First-principles data

CaY₅ [Amm2] was studied in DFT (r2SCAN), where its resistivity times mean free path along worst axis equals 105 ×10⁻¹⁶ Ω m².
InAl₂N₃ [Cc] was studied in DFT (r2SCAN), where its elastic constant (C46) equals -43.0 GPa.
YNb₂Ge₂ [I4/mmm] was studied in DFT (r2SCAN), where its nearest neighbours (Ge–Ge) equals 2.47 Å, its nearest neighbours (Nb–Ge) equals 2.68 Å and its nearest neighbours (Y–Ge) equals 3.11 Å.
Within DFT (r2SCAN), YIrP [P2₁3] is found to have a colour CIELAB (L*) of 76, a colour CIELAB (a*) of -1, a colour CIELAB (b*) of -3 and a colour CIELAB (C*) of 3.
Within DFT (r2SCAN), Ga₄SnBi [F-43m] is found to have an electrons per atom (filled shells, Ga 4s) of 1.3, a band centre from the Fermi level (filled shells, Ga 4s) of -5.20 eV, an electrons per atom (filled shells, Ga 4p) of 1.8, a band centre from the Fermi level (filled shells, Ga 4p) of -4.45 eV, an electrons per atom (filled shells, Sn 5s) of 1.7 and a band centre from the Fermi level (filled shells, Sn 5s) of -6.15 eV.
Within r2SCAN+rVV10 shifted to the HSE06 gap, CsRbAu₄P₂ [I-4m2] is found to have a refractive index at 589 nm (across c) of 3.75 and a refractive index at 589 nm (along c) of 6.02.
Na₂UO₂Cl₄ [C2/m] was studied in hybrid DFT (HSE06), where its calculated band gap equals 4.09 eV.
FeCo₂B [Pnma] was studied in DFT (r2SCAN), where its resistivity times mean free path along worst axis equals 21.5 ×10⁻¹⁶ Ω m² and its spin polarisation of current equals 60 %.
Within DFT (r2SCAN), Ti₁₂Ga₃Al [P4/mmm] is found to have an electrons per atom (filled shells, Ti 3d) of 2.9, a band centre from the Fermi level (filled shells, Ti 3d) of -1.30 eV, an electrons per atom (filled shells, Ga 4s) of 1.2, a band centre from the Fermi level (filled shells, Ga 4s) of -7.07 eV, an electrons per atom (filled shells, Ga 4p) of 2.7 and a band centre from the Fermi level (filled shells, Ga 4p) of -2.63 eV.
Cs₅At₂Cl₃ [C2/m] was studied in r2SCAN+rVV10, where its mean Bader basin volume (Cs) equals 41.2 Å³, its mean Bader basin volume (At) equals 68.5 Å³ and its mean Bader basin volume (Cl) equals 40.1 Å³.
Within r2SCAN+rVV10, K2CuVSe4 [Fddd] is found to have a nearest neighbours (V–Se) of 2.29 Å, a nearest neighbours (Cu–Se) of 2.40 Å and a nearest neighbours (K–Se) of 3.35 Å.
Within DFT (r2SCAN), Cr₃Rh₄Ir [I4/mmm] is found to have a formation energy of -0.17 eV per atom.
La4As2SeS [Imma] was studied in r2SCAN+rVV10, where its unscreened plasma energy of free electrons equals 4.06 eV, its least unscreened plasma energy over polarisations equals 3.91 eV, its lowest plasmon equals 1.49 eV, its width of clear window above plasmon equals 0.47 eV, its sunlight absorbed by an opaque piece equals 58 % and its daylight through a 10 nm film equals 66 %.
Within r2SCAN+rVV10, CsInNpSe3 [P21/m] is found to have a states at Fermi level with spin-orbit coupling of 0.30 per eV per atom.
Within r2SCAN+U+rVV10, KHg₂MnCl₈ [P-1] is found to have a magnetic moment of 0.00 μB per atom.
Within r2SCAN+U shifted to the HSE06 gap, Mg₂CrWO₆ [P1] is found to have a refractive index at long wavelengths of 2.30, an electronic permittivity of 5.28, a refractive index at 589 nm of 2.35, a birefringence at long wavelengths of 0.103, a birefringence at 589 nm of 0.189 and an onset of direct absorption at 1 per μm of 1.42 eV.
Y4AgGa12 [Im-3m] was studied in DFT (r2SCAN), where its interband ε2 (0.5 eV) equals 108, its interband ε2 (0.75 eV) equals 70, its interband ε2 (1 eV) equals 63, its interband ε2 (1.25 eV) equals 46, its interband ε2 (1.5 eV) equals 43 and its interband ε2 (2 eV) equals 27.
Sr2CeSnO6 [P21/c] was studied in DFT (r2SCAN), where its formation energy equals -2.96 eV per atom.
Within DFT (r2SCAN), Mn2Cu5Au5 [C2/m] is found to have a formation energy of -0.12 eV per atom.
Within DFT (r2SCAN), CaCo2PtSi2 [Imma] is found to have a reflectance (450 nm) of 45 %, a reflectance (550 nm) of 48 %, a reflectance (633 nm) of 50 % and a reflectance (650 nm) of 51 %.
HfTiFe₄ [F-43m] was studied in DFT (r2SCAN), where its mean Bader basin volume (Hf) equals 14.3 Å³, its mean Bader basin volume (Ti) equals 11.1 Å³ and its mean Bader basin volume (Fe) equals 14.5 Å³.
Within DFT (r2SCAN), BaMoFeP₂ [I-4m2] is found to have a wavelength (dip in reflectance) of 610 nm and a reflectance (dip in reflectance) of 39 %.
Within DFT (r2SCAN), LaIrCu4 [Cmmm] is found to have a permittivity at 633 nm (ε1) of -6.3 and a permittivity at 633 nm (ε2) of 32.
Within DFT (r2SCAN), Co₆Sn₂B [Fm-3m] is found to have a formation energy of 0.09 eV per atom.
GdCo3B2 [P6/mmm] was studied in DFT (r2SCAN), where its absorption of a small sphere in water (400 to 700 nm) equals 15 μm²/μm³ and its absorption of a small sphere in water (700 to 1350 nm) equals 4.7 μm²/μm³.
C₄H₁₆CoN₁₁O₃ [C2/c] was studied in r2SCAN + SOC, where its valence spin splitting equals 0.00 meV, its valence spin splitting coefficient α equals 0.00 eV Å, its conduction spin splitting equals 0.00 meV and its conduction spin splitting coefficient α equals 0.00 eV Å.
Within r2SCAN+rVV10, C₁₇H₁₅N₃S₂ [P-1] is found to have an electrons per atom (filled shells, C 2p) of 2.8, a band centre from the valence band top (filled shells, C 2p) of -4.98 eV, an electrons per atom (filled shells, H 1s) of 0.7, a band centre from the valence band top (filled shells, H 1s) of -5.94 eV, an electrons per atom (filled shells, N 2p) of 3.5 and a band centre from the valence band top (filled shells, N 2p) of -5.43 eV.
Ac₂NiO₄ [I4/mmm] was studied in r2SCAN+U, where its electron effective mass equals 0.50 electron masses.
La₄Sb₂PTe [P2/m] was studied in r2SCAN+rVV10, where its shear modulus equals 36.3 GPa, its Young's modulus equals 91.4 GPa, its Poisson ratio equals 0.26, its density equals 6.09 g/cm³, its hydrostatic bulk modulus equals 63.5 GPa and its universal anisotropy index equals 1.5.
Within DFT (r2SCAN), SrCdZnO3 [P21/m] is found to have a distance to the next valence band of 0.12 eV.
Zr₆In₂N [Fm-3m] was studied in DFT (r2SCAN), where its states at the Fermi level per eV per atom of its element (Zr 4d) equals 1.15, its states at the Fermi level per eV per atom of its element (In 5s) equals 0.008, its states at the Fermi level per eV per atom of its element (In 5p) equals 0.26 and its states at the Fermi level per eV per atom of its element (N 2p) equals 0.25.
Within r2SCAN+U, GaCr2O6 [P42/mnm] is found to have an electrons per atom (filled shells, Ga 4s) of 0.5, a band centre from the Fermi level (filled shells, Ga 4s) of -6.39 eV, an electrons per atom (filled shells, Ga 4p) of 0.7, a band centre from the Fermi level (filled shells, Ga 4p) of -4.62 eV, an electrons per atom (filled shells, Cr 3d) of 3.9 and a band centre from the Fermi level (filled shells, Cr 3d) of -3.40 eV.